Computed values

Within HSE06 hybrid DFT, tungsten at an interstitial site in 4H-carborundum (P63mc) (4H crystal, uncharged defect) (remark: from a small supercell, whose images affect the defect strongly) is found to have a shortest W–C distance around W (×3) of 2.18 Å, a stretching force constant between tungsten and each of its 3 nearest carbon atoms of 16.4 eV/Å², a shortest W–Si distance around W (×3) of 2.21 Å, a stretching force constant between tungsten and each of its 3 nearest silicon atoms of 19.1 eV/Å², a 4th to 6th shortest W–C interatomic distance of 2.31 Å and a bond-stretching force constant k between W and its 4th through 6th closest C atoms of 7.3 eV/Å².